compound, system, theory, remark, "Cu 2p3/2 binding energy (referenced to the Fermi level, calibrated to one measured line) [eV]", Cu 2p3/2 relative binding energy (substrate line set to zero) [eV]
bare Cu(111), "surface Cu atom (bonded to 9 Cu, and to C of the adsorbate; 0.2 Å above the adsorbate-free surface's top heavy atom; one of 2 alike) beside the adsorbed product of the step Mo(CO)6 → Mo(CO)5* + CO*, coverage 1.14 per nm²", RPBE ΔSCF on r2SCAN+rVV10 geometries, "its lab check passed, but had no case like this; the product may have lower forms", 932.64, -0.17